First-principles data

a-InGaZnO4 cooled at a rate of 3 × 10¹² K/s, O atom (bonded to 2 In, 1 Ga and 1 Zn; 2.86 Å from the defect) at interstitial H (charge -1; as H on metal; nearest metals In at 1.9 Å, In at 2.0 Å, Ga at 2.7 Å, Ga at 2.8 Å and Zn at 3.0 Å) / HSE06 on r2SCAN geometries (remark: such values missed their lab check; a learned potential made the glass; usually not the lowest form at this charge) / nuclear quadrupole coupling constant C_Q of ¹⁷O 1.91 MHz